DFT results

r2SCAN+rVV10 predicts that B1 Ca2 N1 (C2/m, no. 12) has a layer spacing in the crystal of 6.40 Å and a shortest contact between layers of 4.04 Å.
r2SCAN+rVV10 gives Ge2 O7 S1 (Pmn2₁, no. 31) a theoretical band gap of 4.15 eV.
r2SCAN predicts that a (110)-oriented surface of Sb1 Si1 V6 (Pm-3, no. 200) (outermost layer V, subsurface SiSb and, on the other side, outermost layer V, subsurface 2 V) has a mean surface energy of 2.49 J/m² and a mean tensile surface stress averaged over directions of 1.3 N/m.
r2SCAN with HSE06 band edges predicts that interstitial Cu in PdSO4 (C2/c) (remark: further charges may be stable) has a transition level above valence band (+1/0) of 1.88 eV and a transition level below conduction band (+1/0) of 1.27 eV.
HSE06 gives C on O's site next to interstitial H in monoclinic ZrO2 (P21/c) (remark: C_O–H_i(+5) may not be converged; the host may rearrange around C_O(+4)) a binding energy (positive if they attract) (C_O(+4) + H_i(+1) → C_O–H_i(+5)) of 0.09 eV.
r2SCAN predicts that a neutral S vacancy in Nb4VS8 (P63/mmc) (site 4f at 1/3 2/3 0.12, S-rich) has a unrelaxed formation energy of 3.53 eV and a change of net moment of -0.7 μB.
HSE06 predicts that the (101) surface of Ga2GeS (I-42d) (ending in half a plane of Ga over S, Ga and Ge, from the bulk band edges) has an electron affinity of 3.61 eV.
r2SCAN with HSE06 band edges predicts that O6 Pb1 Ti2 (C2/m, no. 12) (remark: only lower bounds) has a p type limit above valence band of 1.34 eV and a n type limit below conduction band of -0.43 eV.
r2SCAN with HSE06 band edges predicts that a F-for-O substitution (F_O) in HfAs₂O₇ (hafnium pyroarsenate) (P2₁/c, no. 14) (site 4e at 0.46 0.07 0.36) has a transition level above valence band (+1/-1) of 3.22 eV and a transition level below conduction band (+1/-1) of 3.03 eV.
DD-RSH-CAM gives a Zr-for-Y substitution (Zr_Y) in Rb2 Sc1 Te4 Y1 (P2/m, no. 10) a transition level above valence band (+1/0) of 1.40 eV, a transition level below conduction band (+1/0) of 0.78 eV, a transition level above valence band (0/-1) of 2.18 eV and a transition level below conduction band (0/-1) of 0.01 eV.
HSE06 predicts that a Ga–Mg defect pair (Gaᵢ–Mg_Ga) in beta-gallium oxide has a binding energy (positive if they attract) (Fermi level at the host's own trapped hole's level) of 0.95 eV, a binding energy (positive if they attract) (Fermi level at mid-gap) of 1.66 eV, a binding energy (positive if they attract) (Fermi level at the conduction band's bottom) of 0.47 eV and a binding energy (positive if they attract) (between neutral defects) of 3.86 eV.
r2SCAN+rVV10 with HSE06 band edges gives a Li-for-Cd substitution (Li_Cd) in CdS (cadmium sulfide) (P6₃mc, no. 186) (site 2b at 1/3 2/3 0.25) (remark: further charges may be stable) a transition level above valence band (+1/-1) of 0.22 eV and a transition level below conduction band (+1/-1) of 1.96 eV.